Simulation summary

When Ti3FeAl4 (space group #123) (constrained to the Mn3FeAl4 lattice) is calculated with TASK, the electronic DOS in a window of about ±0.2 eV centered on the Fermi energy is 0.682 states/eV per atom.
When Fe2Pt3Ni7 (space group #12) is calculated with SevenNet-l3i5 (machine-learned potential), the VRH shear modulus G is 71.55 GPa, the Hill Young's modulus EH is 190.9 GPa, the isotropic Poisson ratio (VRH) is 0.334, the longitudinal wave velocity of the polycrystalline aggregate is 4.789 km s⁻¹, the transverse sound velocity vt of the polycrystalline aggregate is 2.391 km s⁻¹ and the Debye characteristic temperature from elastic data is 346.4 K.
When Sn2Mg3S4Se (space group #160) is calculated with r²SCAN, the electron band mass is 0.76 m₀.
When Y2PtZn (space group #123) (constrained to the Y2NiZn lattice) is calculated with PBEsol, the electronic DOS in a window of about ±0.2 eV centered on the Fermi energy is 0.634 states/eV per atom, the average electron speed at the Fermi level is 4.170 10⁵ m/s, the VRH shear modulus G is 45.04 GPa, the Hill Young's modulus EH is 118.5 GPa, the C11 is 161.8 GPa and the C12 is 90.03 GPa.
When InAlTe2 (space group #8) is calculated with SCAN, the theoretical E_gap is 0.9 eV.
When KNa2Cl3 (space group #164) is calculated with PBEsol0, the theoretical E_gap is 7.1 eV.
We ran HSE06 on GeSi2 (space group #164) and found that its lattice parameter along the a axis is 3.881 Å, its c-axis length is 19.23 Å, its crystallographic density Dx is 3.410 g/cm3, its ⟨dNN⟩ is 2.377 Å, its min. Ge–1NN distance is 2.385 Å and its d_max from Ge to its first coordination shell is 2.461 Å.
When InGa3Tl4Se8 (space group #156) ((0001) plane strained biaxially by +0.5%) is calculated with r2SCAN+D3(BJ), the ΔE vs. the undeformed cell is 0.326 meV atom⁻¹ and the half-trace of the in-plane stress tensor (compression negative) is 0.408 GPa.
We ran r²SCAN on Cr2MoAg12 (space group #87) and found that its net magnetic moment μ is 0.8 Bohr magnetons per atom.
We ran PBEsol on TaNb4Ru5 (space group #10) (pressure: 2.5 GPa) and found that its electronic DOS in a window of about ±0.2 eV centered on the Fermi energy is 0.660 states/eV per atom.
We ran PBEsol on Co5Cu (space group #10) ((010) plane strained biaxially by +3%) and found that its volume per atom is 11 Å^3/atom.
We ran r²SCAN on Hf4FeCuP2 (space group #6) (+1% strain applied along the [001] axis) and found that its electronic DOS in a window of about ±0.2 eV centered on the Fermi energy is 0.566 states/eV per atom, its ΔE vs. the undeformed cell is 0.898 meV atom⁻¹ and its uniaxial stress (+ tensile, − compressive) is 1.909 GPa.
When CsLiZnTe2 (space group #119) is calculated with PBEsol, the volume per atom is 30 Å^3/atom.
We ran HSE06 on Li2TlAsS4 (space group #121) and found that its E_onset (α = 10 μm⁻¹) is 3.701 eV, its 589 nm reflectivity is 17.25 %, its real refractive index (589 nm) is 2.420, its extinction coefficient k at 589 nm is 0.000, its real refractive index (193 nm) is 2.288 and its extinction coefficient k at 193 nm is 1.282.
When HfFe2Pd9 (space group P4/mmm) (+2% biaxial strain in the (110) plane) is calculated with AM05, the electronic DOS in a window of about ±0.4 eV centered on the Fermi energy is 0.904 states/eV per atom, the near-EF spin polarization is -38.96 % and the largest on-site spin moment is 3.339 μB.
We ran PBEsol on Mg4Se3S (space group #215) and found that its E_f is -1.3 eV atom⁻¹.
We ran HSE06 on AgScSe2 (space group #84) and found that its crystallographic density Dx is 3.844 g/cm3, its ⟨dNN⟩ is 2.521 Å, its lattice parameter along the a axis is 6.262 Å, its c-axis length is 6.848 Å and its mean Sc-site bond distance (CN = 4) is 2.589 Å. In experiments on AgScSe2 (orthorhombic, AgErSe2 type, P212121), the density is 5.33 g/cm³ (X-ray density).
When Mn2Cu9Sb (space group #123) (pressure: 3 GPa) is calculated with PBEsol+SOC, the net magnetic moment μ is 0.7 Bohr magnetons per atom.
When Ti2Cu3 (space group #63) is calculated with mBEEF, the theoretical E_gap is 0.0 eV.
We ran r²SCAN on Ti2SiGe (space group #47) and found that its volume per atom is 15 Å^3/atom.
When Sb2STe2 (space group #10) (+2% strain along the [010] axis, no transverse cell relaxation) is calculated with B3PW91, the theoretical E_gap is 0.9 eV.
We ran HSE06+D3 on C4Cl4S3 (space group #2) ((001) plane strained biaxially by +1.5%) and found that its lattice parameter along the a axis is 7.992 Å, its unit-cell edge length b is 8.186 Å, its c-axis length is 8.762 Å, its crystallographic density Dx is 1.865 g/cm3, its ⟨dNN⟩ is 1.645 Å and its min. Cl–1NN distance is 1.682 Å.
When MoP2 (space group #12) (+2.4% strain applied along the [001] axis) is calculated with PET-OMat-S (machine-learned potential), the volume per atom is 15 Å^3/atom.
When AgZnNbO4 (space group #82) ((001) plane strained biaxially by -0.75%) is calculated with LDA, the electron band mass is 0.64 m₀.
We ran r²SCAN on SrZn6 (space group #123) (remark: doubtful) and found that its volume per atom is 20 Å^3/atom.
We ran PBEsol on MgPbMn2Te4 (space group R3m) (on the lattice of MgHgMn2Te4) and found that its electronic DOS in a window of about ±0.2 eV centered on the Fermi energy is 0.346 states/eV per atom, its near-EF spin polarization is -39.59 % and its largest on-site spin moment is 4.320 μB.
When MnFe4Co15 (space group #123) is calculated with PBEsol, the volume per atom is 10 Å^3/atom.
We ran PET-OMAD-S (machine-learned potential) on BaC2 (space group #15) and found that its E_f is 0.2 eV atom⁻¹. In experiments on BaC2 (I4/mmm), the formation enthalpy is -17.7 kcal/mol (298 K).
When KLaSSe (space group #160) is calculated with PBEsol, the C13 is 22.19 GPa, the C33 is 52.14 GPa, the C44 is 21.38 GPa, the isotropic Poisson ratio (VRH) is 0.253, the longitudinal wave velocity of the polycrystalline aggregate is 4.073 km s⁻¹ and the transverse sound velocity vt of the polycrystalline aggregate is 2.342 km s⁻¹.
We ran r²SCAN on TaNbNiAl (space group F-43m) and found that its volume per atom is 15 Å^3/atom.
We ran LDA on Rh8CuNi (space group #123) and found that its electronic DOS in a window of about ±0.2 eV centered on the Fermi energy is 1.401 states/eV per atom.
We ran PBEsol+DMFT on NbB4 (space group #71) and found that its largest long-lived d-shell local moment in the paramagnetic state is 0.082 μB, its highest instantaneous on-site magnetic moment of the d electrons is 1.686 μB and its quasiparticle mass enhancement is 1.071.